Compound & Space group & Case & Theory & Remark & Result \\
\hline
NdP3O9·3H2O & P-6 & - & r²SCAN & - & no 1.572; refractive index nc (E ∥ c) 1.621 \\
trigonal Hf2 N2 S1 & P3̄m1, trigonal & n-type conduction & r2SCAN with spin–orbit coupling & - & Seebeck coefficient at 900 K and a carrier concentration of 1e+18 cm⁻³ -601 μV/K; Seebeck coefficient at 900 K and a carrier concentration of 1e+19 cm⁻³ -405 μV/K; Seebeck coefficient at 900 K and a carrier concentration of 1e+20 cm⁻³ -214 μV/K; Seebeck coefficient at 900 K and a carrier concentration of 1e+21 cm⁻³ -71 μV/K \\
tetragonal Ag2 Mg1 S4 Si1 & I4̄, tetragonal & - & r²SCAN & - & position of the strongest infrared absorption band 497 1/cm; integrated IR intensity (strongest peak) 1251 km/mol; total IR intensity 2832 km/mol; highest infrared-active longitudinal optical mode frequency 534 1/cm \\
orthorhombic Cd1 Mg2 Se2 Te1 & Cmc2₁, orthorhombic & - & r2SCAN+rVV10 and r2SCAN & - & C44 12.9 GPa; C55 12.8 GPa; C66 14.5 GPa \\
orthorhombic Ba1 F22 Sb2 Xe5 & Fmmm, orthorhombic & hole-type charge carriers & HSE06 with spin–orbit coupling & The holes are so heavy that they may hop rather than move in bands, which the calculation assumes & peak thermoelectric power factor per relaxation time at 300 K 2.9 ×10¹⁰ W/(m K² s); peak thermoelectric power factor per relaxation time at 600 K 2.0 ×10¹⁰ W/(m K² s); peak thermoelectric power factor per relaxation time at 900 K 1.5 ×10¹⁰ W/(m K² s) \\
trigonal As4 Ba3 Cu2 Zn2 & P3̄m1, trigonal & at T = 300 K & r2SCAN+rVV10 & - & phonon frequency below which 50% of the heat is carried for a grain size of 100 nm 58 1/cm; phonon frequency below which 90% of the heat is carried for a grain size of 100 nm 107 1/cm \\
W2Te3Se & Pm & at 300 K & r2SCAN+rVV10 & - & median phonon MFP for thermal transport 65 nm; median vg of heat-carrying phonons 2.1 km/s; median heat-carrier lifetime 23 ps \\
triclinic In5 Sb3 Sn1 Te1 & P1, triclinic & - & r2SCAN with spin–orbit coupling & The undoped crystal's own electrons and holes change the coefficient by 10 μV/K or more up to 10¹⁹ per cm³ at 300 K, up to 10¹⁹ at 600 K and up to 10²⁰ at 900 K, and the second set's often at heavier doping and lower temperature too. Those values, of which some even have their sign reversed, hang on the gap, and on giving electrons and holes the same relaxation time. r2SCAN usually makes a gap too narrow. HSE06 gives these bands a gap of 0.12 eV & electrical conductivity per relaxation time σ/τ of the undoped material in its most conductive direction at 300 K 0.42 ×10¹⁸ per Ω m s; electrical conductivity per relaxation time σ/τ of the undoped material in its most conductive direction at 600 K 1.1 ×10¹⁸ per Ω m s; electrical conductivity per relaxation time σ/τ of the undoped material in its most conductive direction at 900 K 2.0 ×10¹⁸ per Ω m s; relaxation-time-normalized conductivity at 300 K (undoped, second-highest principal value) 0.40 ×10¹⁸ per Ω m s; relaxation-time-normalized conductivity at 600 K (undoped, second-highest principal value) 1.1 ×10¹⁸ per Ω m s; relaxation-time-normalized conductivity at 900 K (undoped, second-highest principal value) 2.0 ×10¹⁸ per Ω m s \\